First-principles data

cubic Mo (#229), substitutional In on the Mo site at the 1/2⟨111⟩ 71° mixed dislocation, Burgers vector 1/2⟨111⟩, line along ⟨111⟩, glide plane (110), one defect per 8.1 Å of line / DFT-PBEsol (remark: the same calculation in r2SCAN missed its lab check in other metals) / binding energy to the dislocation (positive if they attract) 0.87 eV
cubic As1 Ga1 (#216), arsenic vacancy in the core of the 30° As-core Shockley partial, Burgers vector 1/6⟨112⟩, line along ⟨110⟩, glide plane (111), core structure: glide set, with its core atoms paired along the line, one defect per 16.0 Å of line / DFT (r2SCAN) (remark: this method missed its lab check in Si; includes the potential of a charged line, which depends on the cell) / binding energy to the dislocation (positive if they attract, Fermi level 0.1 eV above the valence band) 1.15 eV / binding energy to the dislocation (positive if they attract, Fermi level 0.65 eV above the valence band) 2.01 eV
Si (Fd-3m), As on Si's site at the Frank partial of interstitial type, Burgers vector 1/3⟨111⟩, line along ⟨110⟩, fault plane (111), core structure: 5/7 ring, with every atom fourfold, one defect per 15.4 Å of line / DFT (r2SCAN) (remark: this method missed its lab check) / binding energy to the dislocation (positive if they attract, Fermi level 0.16 eV above the valence band) 0.32 eV / binding energy to the dislocation (positive if they attract, Fermi level 0.42 eV above the valence band) 0.32 eV
hexagonal C1 Si1 (#186), H_i at the 30° Si-core Shockley partial in the basal plane, 4H polytype, Burgers vector 1/3⟨1-100⟩, line along ⟨11-20⟩, glide plane (0001), core structure: glide set, with its core atoms paired along the line, one defect per 12.3 Å of line / DFT (r2SCAN) (remark: this method missed its lab check in Si) / binding energy to the dislocation (positive if they attract, Fermi level 0.44 eV above the valence band) 1.55 eV / binding energy to the dislocation (positive if they attract, Fermi level 2.44 eV above the valence band) 0.27 eV
cubic Ir (#225), substitutional Sc on the Ir site at the 1/2⟨110⟩ 60° dislocation, Burgers vector 1/2⟨110⟩, line along ⟨110⟩, glide plane (111), one defect per 8.1 Å of line / RPBE on PBEsol geometries (remark: the same calculation in r2SCAN missed its lab check in other metals) / binding energy to the dislocation (positive if they attract) 0.88 eV
hexagonal Ga1 N1 (#186), vacant gallium site at a threading dislocation of mixed edge and screw character (Burgers vector a+c), Burgers vector 1/3⟨11-23⟩, line along [0001], glide plane (1-100), lowest core structure found, one defect per 10.4 Å of line / HSE06 on r2SCAN geometries (remark: the same calculation in r2SCAN missed its lab check in Si; the core shifts or is rebuilt, so it depends on the defects' spacing; may not be converged with the cell's size; the clean core glided as it trapped holes; a neighbour fills the vacancy at the core or in the bulk) / binding energy to the dislocation (positive if they attract, Fermi level 1 eV above the valence band) 6.63 eV / binding energy to the dislocation (positive if they attract, Fermi level 2.79 eV above the valence band) 3.96 eV